tetragonal KCaSb (space group #129); WC; onset of strong absorption (10 per μm): 2.006 eV; reflectance at 589 nm: 33.52 %; refractive index at 589 nm: 3.638; extinction coefficient at 589 nm: 0.615; refractive index at 193 nm: 1.003; extinction coefficient at 193 nm: 1.306